First-principles data

Calculations on an unsupported 5-cation-layer (111) slab cleaved from ferroelectric o-ZrO2 (Pca21) (polarization along c, NH3 adsorbed on both sides, 3 per side per 46 Å² surface cell) with r2SCAN+rVV10 (remark: not checked against measurements; includes the effect of the field from its faces' net charge) yield an excess energy per surface area (mean of both faces, relative to the crystal and free NH3 at 0 K) of 0.482 J/m², an energy relative to the bulk monoclinic (P21/c) phase and free NH3 at 0 K of 172.5 meV per cation and an energy change from the bare film (per NH3 taken up, negative if favorable) of -1.054 eV. With HSE06-D3(BJ)//r2SCAN+rVV10, we obtain for the reaction N-AlCl2* + N2H4 → N-AlCl(NHNH2)* + HCl (co-reactant's ligand exchange; following N-H* + AlCl3 → N-AlCl2* + HCl; the grafted Al is bonded to one N and two NH2 of the surface) on AlN(10-10) passivated with NH2 on Al and H on N, one on each top-layer atom (0.93 nm² slab cell) (remark: r2SCAN+rVV10 missed its lab check on barriers; a higher saddle may lie on the way) an activation barrier (from the adsorbed state) of 0.95 eV, a transition-state energy (relative to the separated reactants) of 0.28 eV, a reverse barrier (from an intermediate) of 0.71 eV and an overall barrier (largest rise from any state to a later one, desorption included) of 2.03 eV. Calculations on the aqueous cleavage of the Si-Sn bond of SiH2(OH)-SnH3 (a cluster model of SiGeSn) by HF (3 further explicit waters, etchant at 1 mol/L, associative path) with DLPNO-CCSD(T)/CBS//B3LYP-D4 plus ωB97M-V/SMD solvation (remark: this method missed its lab check; the change with temperature is unreliable) yield a log10 of the Eyring rate per bond in s⁻¹ (80 °C, 1 mol/L of etchant) of 0.9. Calculations on Si2Cl6 adsorbed on α-cristobalite SiO2(101) with 4.9 Si-CH3 per nm² (coverage 0.61 per nm², intact) with RPBE-D3//r2SCAN+rVV10 (remark: not checked against measurements) yield an adsorption energy (negative if bound) of -0.43 eV. Calculations on the etch step *In + *OH + HCl(g) → *In-Cl + H2O(g) (HCl turning OH into H2O, with its Cl going to In) on a-InGaZnO4, surface OH number density = 6.9 per nm² (lateral cell area of 1.16 nm²) with r2SCAN+rVV10 (remark: not checked against measurements; no saddle was found; one patch of a glass that a learned potential made; the barrier from the intact adsorbed state is unknown; the surface is metastable, as it has a lower form) yield an activation barrier (from the start of the path) of 0.00 eV and an overall barrier (largest rise from any state to a later one, desorption included) of 0.48 eV. With HSE06 on r2SCAN+rVV10 geometries, we obtain for layered hexagonal (held flat) Al0.67Sc0.33N with Ca on 12.5% of the cation sites and compensating vacancies on 4.17% of the N sites (stress-free, one quasi-random Al26Sc16Ca6N46 cell) (remark: not checked against measurements) a highest filled level relative to the wurtzite phase's (aligned at the anions) of 0.64 eV and a lowest empty level relative to the wurtzite phase's (aligned at the anions) of 0.02 eV. Calculations on three-coordinate As bonded to three O atoms in place of a dangling-bond Si near the boundary between SiO2 and the ±(0001) faces of 4H-SiC (4.6 Å from interface 1 on the amorphous SiO2 side, Si-face (0001) 4H-SiC/SiO2 interface) with TASK (remark: one site in one model; shallow levels aren't counted) yield a stable charge across the gap of 4H-SiC of 0.00 e. Calculations on the V_P defect in ZB InP (total magnetization (μB): 1 for q = +2, 0 for q = +1) with HSE06 + one-dimensional multiphonon theory (remark: one charge is never the lowest (negative U); one vibration describes it poorly; other routes probably dominate; such values missed their lab check badly, and real capture can be far faster) yield a direct multiphonon capture cross-section at 300 K (electron capture at charge +2) of 2.6e-18 cm², a direct multiphonon capture cross-section at 150 K (electron capture at charge +2) of 2e-20 cm², a direct multiphonon capture cross-section at 450 K (electron capture at charge +2) of 3.7e-17 cm², a direct multiphonon capture coefficient at 300 K (electron capture at charge +2) of 1.1e-10 cm³/s and an activation energy of the capture cross-section near 300 K (electron capture at charge +2) of 0.18 eV. Calculations on a short-circuited NbN(111)/Al0.75Y0.25N(0001)/NbN(111) capacitor with a wurtzite film and Nb-terminated electrodes (monodomain ordered-alloy ferroelectric (zigzag minority-cation chains) 8 cation layers thick, B1 NbN constrained to its in-plane lattice, abrupt interfaces) with TASK on r2SCAN+rVV10 geometries (remark: the same calculation in r2SCAN+rVV10 missed its lab check; the electrode is strained by up to 7.4%; an electrode reconstructed; includes any change in the interface's bonding) yield a change in the electron barrier on polarization switching (pointing away from the electrode minus toward it) of -0.31 eV. With HSE06-D3(BJ) on r2SCAN+rVV10 geometries, we obtain for a parallel bilayer of SnS2 on HfS2 in AbC CaB stacking (sites labeled bottom to top, uppercase for anions and lowercase for cations, strained to the same lattice parameter) (remark: not checked against measurements; sensitive to the layer spacing, which this method didn't relax) an energy relative to AbC AbC stacking of 111.18 meV per unit cell. Calculations on an interstitial O2 molecule in amorphous In-Ga-Zn oxide (In:Ga:Zn = 4:2:3) (average over sites adjacent to voids) with HSE06 (relaxed in HSE06) (remark: a learned potential made the glass; not checked against measurements, and a related check on crystals missed) yield an effective correlation energy U of 0.49 eV. Calculations on AlMe2Cl adsorbed on bare 4H-SiC(11-20) (adsorbed without dissociation, 0.93/nm²) with ωB97M-V//r2SCAN+rVV10 (remark: the same calculation in r2SCAN+rVV10 missed its lab check; counts from the monomer, though the vapour can be largely dimers) yield an adsorption energy (negative if bound) of -3.51 eV. Calculations on an O atom (bonded to 1 In, 1 Ga and 2 Zn; 3.73 Å from the defect) at interstitial H (charge +1; as a hydroxyl; nearest metals Zn at 2.3 Å, In at 2.5 Å, Zn at 2.6 Å, In at 2.7 Å and Zn at 3.2 Å) in amorphous In-Ga-Zn-O (In:Ga:Zn = 1:1:2) with LAK on r2SCAN geometries (remark: such values missed their lab check; a learned potential made the glass) yield a quadrupole coupling C_Q of ¹⁷O of -1.49 MHz. With scalar-relativistic Hartree-Fock, we obtain for an isolated Co⁰–I⁰ atom pair (most stable electronic state found, E = 0 for the dissociated atoms) (remark: not checked against measurements) an interaction energy (0.7 Å apart) of 674.4 eV, an interaction energy (0.8 Å apart) of 419.0 eV, an interaction energy (0.9 Å apart) of 265.7 eV, an interaction energy (1 Å apart) of 166.3 eV, an interaction energy (1.1 Å apart) of 106.2 eV and an interaction energy (1.2 Å apart) of 70.40 eV. Calculations on the aqueous conversion of [Ce(HO2)(H2O)7]³⁺ (distorted capped square antiprismatic, singlet, ligand bound by 1 O and 1 OH, protonated at coordinated O) to [Ce(HO2)(H2O)8]³⁺ (bicapped square antiprismatic, singlet, ligand bound by 1 O and 1 OH, protonated at coordinated O) (balanced by liquid water; ligand, in any protonation state: peroxide) with r2SCAN-D4/SMD//B3LYP-D4 with no outer waters (remark: not checked against measurements) yield a standard Gibbs energy change at 25 °C of 13.9 kJ/mol. With r2SCAN + Boltzmann transport, we obtain for bcc Mo(100) surface with one Al adatom per surface cell (surface cell area 159 Å²) (remark: this method missed its lab check; the bare face reconstructs in this cell) a diffuseness 1 - p of electron scattering (share of drift momentum lost, 0 if specular) of 0.744, an added resistivity times thickness per surface of a thick film of 9.52 μΩ cm nm, a diffuse-scattering cross-section per defect of 17.6 Å² and a rise in resistivity times thickness over the clean surface's, scaled to one defect per nm² of 2.25 μΩ cm nm.